ReCoOsIr5 (space group P4/nmm) / r2SCAN / bulk modulus B$_0$: 347 GPa
Zr$_2$Cu$_3$Be$_{14}$ (space group R3m) / r2SCAN / volumetric mass density: 4.37 g/cm3 / signed distance to the hull of all other phases (positive above): -1 meV atom⁻¹ / E$_{coh}$: 4.26 eV per atom / Fermi-level density of states: 0.28 per eV per atom
Na$_3$FeO$_4$ (space group Pmn2$_1$) / r2SCAN / calculated band-gap energy: 1.04 eV
Ra$_{11}$VO$_{13}$ (space group P4/mmm) / r²SCAN+U (remark: the magnetic order is undecided) / total magnetic moment per atom: 0.04 μ_B/atom